Calculated properties

hexagonal Al6IrGe2 (space group P-62m, no. 189) by r2SCAN => imaginary part of the dielectric constant due to interband transitions at 3 eV 30, imaginary part of the dielectric constant due to interband transitions at 5 eV 7.4
monoclinic C9H3N3 (space group C2/c, no. 15) by r2SCAN+rVV10 => mean C Bader volume 12.3 Å^3, mean H Bader volume 4.6 Å^3, mean N Bader volume 15.8 Å^3
hexagonal Ga2Zr6B (space group P-62m, no. 189) by r2SCAN => spectral width of the hyperbolic regime 0.00 eV, mean imaginary part of the interband dielectric function from 800 to 2500 nm 26
rhombohedral Al3VHf2 (space group R-3m, no. 166) by r2SCAN+SOC => magnetocrystalline anisotropy energy per unit volume 0.92 MJ/m³, E_MCA 0.60 meV per magnetic atom
C6H4N2Se (space group P21/c) by r2SCAN+rVV10 => occupation n_4p per Se atom 3.7, Se 4p-band center vs. VBM (occupied states) -2.79 eV
monoclinic CuY4PSe2 (space group P2/m, no. 10) by r2SCAN => wavelength of the reflectance dip 580 nm, reflectance at the dip 22 %
rhombohedral SnTe2 (tin ditelluride) (space group R-3m, no. 166) by HSE06 => theoretical band-gap energy 0.00 eV
Cs2RuBr5Cl (space group I4mm) by r2SCAN+SOC => magnetocrystalline anisotropy energy per unit volume -4.02 MJ/m³, E_MCA -7.3 meV per magnetic atom
hexagonal Al3IrMg3Ge2 (space group P-62m, no. 189) by r2SCAN => mean Mg Bader volume 6.2 Å^3, mean Ir Bader volume 40.5 Å^3, mean Al Bader volume 8.9 Å^3, mean Ge Bader volume 35.5 Å^3
monoclinic Al3Sc2Si2 (space group C2/m, no. 12) by r2SCAN => mean imaginary part of the interband dielectric function from 800 to 2500 nm 32
orthorhombic Sn4Sc3 (space group Cmcm, no. 63) by r2SCAN => theoretical band-gap energy 0.00 eV
La3Mg4Pt4 (space group Immm) by r2SCAN (remark: metallic, and in good metals electrons carry most of the heat) => K/G 3.32, longitudinal speed of sound 3.51 km/s, transverse wave speed cT 1.63 km/s, Debye sound velocity vD 1.83 km/s, Debye temperature θD 193 K, amorphous limit of the lattice thermal conductivity 0.47 W/(m K)
C6H15N3O7 (space group C2/c) by r2SCAN+rVV10 => electron DOS effective mass 20 m₀, conduction band effective density of states Nc at room temperature 2.3e+21 cm⁻³, splitting between the lowest and second-lowest conduction bands 0.00 eV, hole effective mass 31 m₀, hole density-of-states effective mass 22 m₀, hole effective density of states (Nv) at room temperature 2.6e+21 cm⁻³
Ag2Mn2Fe(PO4)3 (space group C2) by r2SCAN+U => electric field gradient (EFG) Vzz at iron nuclei -4.37 ×10²¹ V/m², Fe-site field-gradient asymmetry parameter 0.10
orthorhombic Au3Pt5 (space group Cmmm, no. 65) by r2SCAN (remark: metallic, and in good metals electrons carry most of the heat) => K/G 5.25, longitudinal speed of sound 3.70 km/s, transverse wave speed cT 1.44 km/s, Debye sound velocity vD 1.63 km/s, Debye temperature θD 193 K, amorphous limit of the lattice thermal conductivity 0.58 W/(m K)
orthorhombic Au3PtSc4 (space group Pmmm, no. 47) by r2SCAN => color coordinate L* 67, CIELAB a* (+ red, − green) 15, b* (CIELAB color) 20, chroma C* 25
triclinic C10H10Br6N2O2U (space group P-1, no. 2) by r2SCAN+rVV10 => theoretical direct band gap 2.35 eV, theoretical band gap with SOC 2.11 eV
rhombohedral YNa2CsCl6 (space group R3, no. 146) by HSE06 => theoretical direct band gap 6.61 eV, theoretical band gap with SOC 6.52 eV
monoclinic K2Cu3ZnP3O12F (space group P2_1/m, no. 11) by r2SCAN+U => dNN(P–O) 1.52 Å, dNN(Cu–O) 1.90 Å, dNN(Zn–O) 1.93 Å, dNN(Cu–F) 1.94 Å, dNN(K–F) 2.68 Å, dNN(K–O) 2.76 Å
orthorhombic CrZnN2 (space group Pna2_1, no. 33) by r2SCAN => elastic tensor component C11 290 GPa, elastic tensor component C12 138 GPa, elastic tensor component C13 126 GPa, elastic tensor component C22 271 GPa, elastic tensor component C23 124 GPa, elastic tensor component C33 297 GPa
monoclinic ScBeKF6 (space group P2_1/m, no. 11) by r2SCAN => conduction-band effective mass 8.80 m₀
monoclinic AuPtSr2 (space group P2_1/m, no. 11) by r2SCAN => DOS(EF) 0.38 per eV per atom
tetragonal Co3Ti2 (space group I4/mmm, no. 139) by r2SCAN => m(Ti) -0.40 μ_B
FeNi6Pt12 (space group R-3) by r2SCAN => plasma energy ħω_p 3.21 eV, rms electron group velocity at EF 2.47 ×10⁵ m/s, bulk resistivity × electron mean free path 15.5 ×10⁻¹⁶ Ω m², lowest Drude plasma frequency 3.06 eV, largest principal plasma frequency 3.48 eV, electrical resistivity times electron mean free path (ρ·λ) for transport along the best axis 15.4 ×10⁻¹⁶ Ω m²
Bi2O2Te (space group I4/mmm) by r2SCAN => O quadrupolar coupling constant CQ (absolute value) 0.573 MHz, highest NQR transition frequency for O 0.172 MHz, electric field gradient (EFG) Vzz at tellurium nuclei 3.29 ×10²¹ V/m², Te-site field-gradient asymmetry parameter 0.00
orthorhombic SnZnAgSc (space group Pmmm, no. 47) by r2SCAN => elastic tensor component C44 45.7 GPa, elastic tensor component C55 43.3 GPa, elastic tensor component C66 54.9 GPa
Cu4Al (space group I4/m) by r2SCAN => ρλ along the worst axis 7.67 ×10⁻¹⁶ Ω m²
monoclinic ZnLi2F4 (space group C2/m, no. 12) by HSE06 => theoretical direct band gap 7.68 eV, theoretical band gap with SOC 7.63 eV
orthorhombic FeTa2B2 (space group Cmmm, no. 65) by r2SCAN => average QTAIM charge of Ta 1.26 e, average QTAIM charge of Fe -0.39 e, average QTAIM charge of B -1.07 e
Sc8NSe3S3 (space group R-3m) by r2SCAN => electric field gradient (EFG) Vzz at sulfur nuclei 1.42 ×10²¹ V/m², S-site field-gradient asymmetry parameter 0.48, S quadrupolar coupling constant CQ (absolute value) 2.38 MHz, highest NQR transition frequency for S 1.23 MHz
monoclinic IrSnSe4 (space group C2/m, no. 12) by r2SCAN+rVV10 => unscreened intraband plasma energy 2.27 eV, unscreened plasma energy (minimum over polarisation directions) 1.59 eV, lowest bulk plasmon energy 19.55 eV, solar absorptance αs (opaque) 64 %, visible light transmittance of a 10 nm film 45 %, spectral width of the hyperbolic regime 0.02 eV
triclinic C14H14ClN3O (space group P-1, no. 2) by HSE06 => theoretical direct band gap 4.48 eV, theoretical band gap with SOC 4.48 eV